First-principles data

We ran HISS on v_Gd[0] in CsGdS₂ [#166] (supercell of 28 atoms) and found that its theoretical widest gap near the Fermi level is 2.608 eV, its theoretical gap between filled and empty levels is 0.316 eV, its net spin moment of the cell is 39 μB and its largest spin moment on one atom is 7.018 μB.
When Pb₆SSe₃Te₂ [#12] is calculated with PET-OMat-S (machine-learned potential), the bulk modulus is 41 GPa.
We ran PET-OMat-S (machine-learned potential) on Cr_Pt[0] (site 1 of 5) in MoCrPt₁₄ [#123] (32-atom supercell, referenced to the pure elements) and found that its formation energy is -0.80 eV.
When C_B in HfRuCo₂B [#10] (on 1 of 6 sublattice sites) is calculated with PBEsol, the lattice constant a is 3.841 Å, the lattice constant b is 3.841 Å, the lattice constant c is 4.037 Å, the mean distance from the doped site to its 6 nearest neighbours is 1.914 Å and the change in volume per atom is -0.441 %.
When v_S[0] (site 4 of 5) in ordered TiMoS₂.₅Se₁.₅ [#156] (36-atom supercell, referenced to the pure elements) is calculated with optPBE-vdW (remark: doubtful: it includes the strain energy of another functional's geometry), the formation energy is 3.28 eV.
We ran optB88-vdW on a (100)-oriented SrPdAl₃ surface [#107] (8.7 Å thick film) and found that its work function is 3.89 eV.
When Ag_Zn (4-fold site) in La₂ScZn₃Ga₄ [#21] (on 1 of 9 sublattice sites) is calculated with PET-OMAD-S (machine-learned potential), the substitution energy is 0.04 eV.
When Co substituting for Cu (next to 2 Cu, 6 Ni and 4 Sn) in Ni3Cu3Sn2 [Pmmm] (1 in 12) is calculated with PBEsol (remark: doubtful), the net spin moment of the cell is 0.424 μB and the largest spin moment on one atom is 0.336 μB.
We ran r2SCAN on Au substituting for Cu in Sr3Ni4Cu4 [I-42m] (1 in 12) and found that its lattice constant a is 7.415 Å, its lattice constant c is 7.416 Å, its mean distance from the doped site to its 4 nearest neighbours is 2.599 Å and its change in volume per atom is 1.149 %.
We ran SOGGA on Pb4SnSe3TeS [Pm] and found that its volume is 28.1 Å³/atom.
We ran PBEsol on the (100) surface of CaCo2Sb2 [I4/mmm] (8.5 Å film) and found that its surface energy is 1.02 J/m2.
We ran HSE06 on a (001)-oriented SrTeO₄ surface [#15] (8.2 Å thick film) and found that its electron affinity is 3.94 eV.
We ran PBEsol on Fe_Ta[0] in TaFe [#221] (supercell size: 32 atoms, chemical potential limit: Ta-rich) and found that its formation energy is 0.91 eV.
We ran r2SCAN on ScPd₂Ni [#123] and found that its density of states within about 0.4 eV of the Fermi level is 0.650 states/eV per atom, its spin polarisation near the Fermi level is -45.42 % and its largest spin moment on one atom is 0.419 μB.
We ran r2SCAN on a (100)-oriented AgCuZn₂ surface [#119] (9.3 Å thick film) and found that its work function is 4.30 eV.
When SrH₂S₂ [#164] is calculated with LDA, the theoretical smallest direct gap is 3.319 eV.